Simulation summary

BaSrTiNbO6 (space group F-43m)
functional: GGA-PBEsol
frequency of the lowest Γ-point optical mode (negative values denote imaginary frequencies): 90.39 cm-1

ordered Sc0.25Al0.75N (space group Pmm2, orthorhombic)
functional: r²SCAN
frequency of the lowest Γ-point optical mode (negative values denote imaginary frequencies): 189.0 cm-1

MgCdZn3Te5 (space group R3m)
functional: PET-OMat-S (machine-learned potential)
frequency of the lowest Γ-point optical mode (negative values denote imaginary frequencies): 23.86 cm-1

TiSe2 (space group P42/nmc, tetragonal), at 8 GPa
functional: PET-MAD-S 1.6 (machine-learned potential)
frequency of the lowest Γ-point optical mode (negative values denote imaginary frequencies): -81.64 cm-1